First-principles data

With RPBE//rev-vdW-DF2, we obtain for the conversion of adsorbed H₂O and adsorbed fluorine into adsorbed HF and adsorbed OH on Ru(0001) (remark: not checked against measurements) a reaction energy (each species adsorbed separately) of 0.29 eV.